DFT results

Formula & Space group & Theory & V/N [Å³ per atom] \\
\hline
Mg2Ca6Sb2Te5 & R-3m & r²SCAN+rVV10 & 30.8 \\
Ga15CdAs15Po & Cm & HSEsol & 23.1 \\